DFT results

Task: estimate the transition-state theory on HSE06-D3(BJ)//r2SCAN+rVV10 result for the reaction [C2H3O2]* + Hf(OtBu)4 → OtBu* + [C2H3O2]Hf(OtBu)3 (Hf(OtBu)4 = tetrakis(tert-butoxo)hafnium) at a full inhibitor layer of acetic acid (bound by AcOH + NH2* → C2H3O2* + NH3; 4.3 per nm²) on amorphous Si3N4 film surface with NH2 and NH site densities of 4.3 and 4.3 nm⁻², respectively (1.16 nm² cell, gas at 10 Pa) (remark: not checked against measurements; a higher saddle may lie on the way; crowded by its periodic images; from a constrained structure, not a true saddle; its edge-sharing tetrahedra may be unusually reactive; one patch of a glass that a learned potential made; the slab has a lower form; with estimated vibrations).
Answer: base-10 logarithm of the unimolecular rate constant from the adsorbed state in s⁻¹ at 250 °C -18.6

Task: estimate the rev-vdW-DF2 result for the reaction CH3C(C)CHC(C)CH2* + O* → CH3C(C)CHC(C)CH* + OH* on the Ru(0001) surface.
Answer: length of the breaking C-H bond in the transition state 1.56 Å, length of the forming H-O bond in the transition state 1.17 Å, rigid-slab imaginary frequency at the first-order saddle point, given as a positive number 1293 cm^-1, Q_ads^TS (Bader, net) -1.85 e and ZPE correction to the forward barrier -0.16 eV

Task: estimate the r2SCAN+rVV10//rev-vdW-DF2 result for N2 on the (111) surface of rhodium (remark: the same calculation in rev-vdW-DF2 missed its lab check on binding energies; the slab's lower magnetic state isn't used).
Answer: G_ads (harmonic), 10 Pa, 200 °C 0.34 eV, G_ads (harmonic), 10 Pa, 300 °C 0.56 eV and G_ads (harmonic), 10 Pa, 400 °C 0.77 eV

Task: estimate the DD-PBE0 on HSE06 geometries result for F on O's site next to interstitial F in alpha-quartz SiO2 (P3221) (charge -1, spin 1/2, about C1 symmetry, nucleus: F with 1 Si at 1.74 Å, part of the defect, 2.19 Å from the atom with the most spin) (remark: this charge is never the stable one).
Answer: isotropic ¹⁹F hyperfine coupling constant 562 MHz, ¹⁹F dipolar hyperfine coupling T (A∥ = A_iso + 2T) 164 MHz and local spin population from Voronoi analysis 0.099 electrons

Q: What does r2SCAN+rVV10//rev-vdW-DF2 give for decomposition of adsorbed CH3NCH to adsorbed CH3N and adsorbed CH on the W(110) surface (remark: the same calculation in rev-vdW-DF2 missed its lab check)?
A: The barrier height from the adsorbed reactant to the transition state is 0.69 eV.

Q: What does PBEsol ΔSCF on HSE06 geometries give for a Hf atom (bonded to 7 O at 2.00 to 2.22 Å; 2.6 Å from the defect's centre; 1.5 Å into the monoclinic HfO2 from the interface) at interstitial H (charge +1; 0.4 Å into the amorphous SiO2 from the interface) in a stack of amorphous SiO2 with a monoclinic HfO2(001) overlayer (remark: atoms' shifts narrowly missed their lab check; one small model of the interface; the frozen core made Hf's shifts 21% too large in test molecules)?
A: The Hf 4f XPS peak shift on the binding-energy scale, measured from the mean position inside the defect-free monoclinic-phase HfO2 is 0.47 eV, the Hf 4f binding-energy shift excluding final-state screening, referenced to the average inside monoclinic HfO2 without the defect is 0.35 eV and the screening part of the Hf 4f XPS chemical shift, measured from the mean line position within the monoclinic HfO2 with the defect absent is 0.12 eV.

Q: What does r2SCAN give for a Ga atom (bonded to 4 O; 3.61 Å from the defect) at interstitial H (charge -1; as H on metal; nearest metals Zn at 1.6 Å, Zn at 1.7 Å, Zn at 3.0 Å, Ga at 3.1 Å and Zn at 3.2 Å) in InGaZnO4 in the amorphous phase (remark: such values missed their lab check; a learned potential made the glass; usually not the lowest form at this charge)?
A: The ⁷¹Ga quadrupolar coupling constant C_Q is -15.3 MHz and the electric field gradient asymmetry parameter is 0.30.

Q: What does r2SCAN + Landauer transport give for the (30-31)[1-210] symmetric tilt grain boundary in AlB2-type TiB2 (remark: this method missed its lab check on pure metals' clean boundaries)?
A: The RA product is 4.05 fΩ m², the mean electron reflectivity is 58.3 % and the area-normalized Landauer conductance is 0.1442 ×10¹⁵ S/m².

Task: estimate the harmonic transition-state theory on RPBE//rev-vdW-DF2 result for Hf(NH)Cl3(ads) → HfCl3(ads) + NH(ads) on mixed-terminated (Hf/N) HfN(100) (remark: the program warned about an electronic state; only an estimate, as no saddle converged).
Answer: log10 kb (s⁻¹ per site, unit coverages) at 300 °C 7.7

Task: estimate the r2SCAN-D4//PBE0-D3(BJ) result for the gas-phase reaction TeH(NHMe) → TeH + NHMe (remark: not checked against measurements; spin-orbit coupling is treated only roughly).
Answer: bond dissociation energy at 298 K (as an enthalpy) 169.6 kJ mol⁻¹

Task: estimate the DD-r2SCAN result for the complex formed by a substitutional S atom and an interstitial H atom in diamond cubic Si (net spin 0 μB at charge +1 and 1 μB at charge 0) (remark: depends on the cell's size; such barriers missed their lab check, and real ones can be far lower).
Answer: Marcus barrier for electron capture in charge state +1 0.05 eV

Task: estimate the one-shot HSE06 on r2SCAN+rVV10 orbitals and geometries result for an isolated slab with 8 metal-atom layers built from bulk ferroelectric Pca21 Hf0.5Zr0.5O2 in the (011) orientation (polar axis c, Hf and Zr in alternate planes, with 1 × (Cl⁻ added on the positive face and H⁺ added on the negative face) per 37 Å² cell) (remark: this method missed its lab check; sensitive to the arrangement of H; the k-mesh can miss a band edge).
Answer: E_vac − E_VBM(bulk) at the positive polar surface 9.55 eV and bulk-referenced ionization potential of the negatively polarized surface 6.90 eV

Q: What does r2SCAN + spin-orbit coupling + Boltzmann transport with a constant mean free path give for Ti2GaN MAX phase (r2SCAN structure) (remark: the same calculation in r2SCAN missed its lab check)?
A: The effective carrier density derived from the magnitude of the averaged Hall coefficient at 295 K is 2.04 ×10²² cm⁻³ and the carrier Hall mobility normalised to a mean free path of 1 nm at 295 K is 1.98 cm²/(V s).

Q: What does HSE06 on r2SCAN geometries give for an O atom (bonded to 2 In and 1 Zn; 2.84 Å from the defect) at interstitial H (charge -1; as H on metal; nearest metals In at 1.8 Å, In at 1.9 Å, Ga at 3.1 Å, Ga at 3.3 Å and In at 3.3 Å) in In-Ga-Zn oxide (amorphous, 10:1:1 metal atomic ratio) (remark: such values missed their lab check; a learned potential made the glass; usually not the lowest form at this charge; includes a lasting rearrangement of the glass)?
A: The NQCC C_Q for ¹⁷O is 5.52 MHz.

Q: What does rev-vdW-DF2 give for F-precovered Mo(110) (10.7 F per nm²) with adsorbed MoF6 (1.12 nm² cell) (remark: this method missed its lab check on clean surfaces; the layer rearranges into a higher form than its reference, and a lower one may exist; the layer has a lower arrangement that the search missed)?
A: The adsorbate binding energy (negative = attractive) is -1.70 eV and the change in adsorbate binding energy from the clean surface (positive = weakened, negative = strengthened) is 0.90 eV.

Task: estimate the r2SCAN with HSE06 band edges + a polaron self-interaction correction result for a Ca-for-Hf substitution in orthorhombic HfO2 (Pca2_1, #29) (in the growth that favours it most, with chemical potentials relative to the elements of -5.8 eV for Ca and -9.15 eV for Hf) (remark: not checked against measurements).
Answer: formation energy at the VBM for charge state -1 4.51 eV

Task: estimate the rev-vdW-DF2 result for the reaction HCl* → Cl* + H* on Ir(111) precovered with 5.8 O per nm² (1.03 nm² cell) (remark: this method missed its lab check on clean surfaces' barriers).
Answer: reverse activation barrier from the separately adsorbed products 0.86 eV and ETS(covered) − ETS(clean), both relative to the gas phase -0.05 eV

Task: estimate the PBEsol on rescaled r2SCAN geometries result for a freestanding (110) thin film (t = 0.62 nm) of cubic CoSi (P2_13, #198) (12 atomic layers, both faces Si-terminated and cut 0.58 Å above the next Co/Si layer, 300 K, current along [001]) (remark: not checked against measurements; functionals differ widely on its moments).
Answer: conductance per unit width in the ballistic limit 3.85 G₀/nm, specific ballistic conductance Gb/A 0.481 ×10¹⁵ S/m², ballistic conductance per unit area normalised by its bulk value 6.36, conductivity relative to bulk at the same constant relaxation time 6.60 and percentage of ballistic conductance carried by majority-spin electrons 55 %

Q: What does scalar-relativistic LDA give for a free pair of neutral neon and antimony atoms (lowest electronic state found, relative to the separate atoms) (remark: not checked against measurements)?
A: The interaction energy at a separation of 0.5 Å is 993.4 eV, the interaction energy at a separation of 0.6 Å is 563.7 eV, the interaction energy at a separation of 0.7 Å is 342.8 eV, the interaction energy at a separation of 0.8 Å is 219.0 eV, the interaction energy at a separation of 0.9 Å is 140.1 eV and the interaction energy at a separation of 1 Å is 87.42 eV.

Q: What does PBEsol ΔSCF on r2SCAN+rVV10 geometries give for a surface Al atom (bonded to 5 O, and to N of the adsorbate; 1.9 Å below the adsorbate-free surface's top heavy atom) beside intact adsorbed imidazole on amorphous Al2O3 surface with OH at an areal density of 7.2 nm⁻² (coverage 0.90 per nm²) (remark: one small patch, and a learned potential made the glass; the surface is metastable, as it has a lower form)?
A: The XPS chemical shift of Al 2p3/2 from the substrate component is 0.44 eV.

Q: What does HISS + transition-state theory with r2SCAN prefactors give for interstitial H in amorphous In-Ga oxide (In:Ga = 1:2) (remark: a learned potential made the glass; the activation energy is too high, to judge by measurements)?
A: The standard deviation over samples of Ea for defect diffusion, charge state +1, T from 100 to 400 °C is 0.24 eV.

Q: What does r2SCAN give for an N vacancy near the interface of SiO2 on the polar faces of GaN (1.3 Å into the GaN from interface 1, the Ga face, (0001), of GaN against SiO2, at a site bonded to 4 Ga, Fermi level at the VBM of GaN, against N2 molecules) (remark: one site in one model; the defect moves or rebonds away from this site; includes a wider rearrangement of the stack; not converged with the cell's size; not checked against measurements)?
A: The E_form(q = +3) is -1.58 eV and the E_form(q = +2) is -0.12 eV.

Task: estimate the scalar-relativistic PBE0 result for the Co + Co system (two neutral atoms in free space) (lowest electronic state found, head-on collision, by centre-of-mass energy) (remark: not checked against measurements).
Answer: r_min at 1000 eV 0.520 Å and r_min at 3000 eV 0.3693 Å

Q: What does r2SCAN+rVV10 give for tetragonal (P42/nmc) Hf0.5Zr0.5O2 doped with Sc on 6.25% of the cation sites, with compensating vacancies on 1.56% and uncompensated vacancies on 3.12% of the O sites (stress-free, one quasi-random Hf15Zr15Sc2O61 cell) (remark: this method missed its lab check; the tetragonal cell is distorted, and is tetragonal only on average)?
A: The orientationally averaged static dielectric constant, clamped cell is 41.2, the lowest principal static κ at fixed strain is 19.7, the intermediate principal value of the clamped static dielectric tensor is 48.9 and the largest eigenvalue of the static dielectric tensor at fixed strain is 54.8.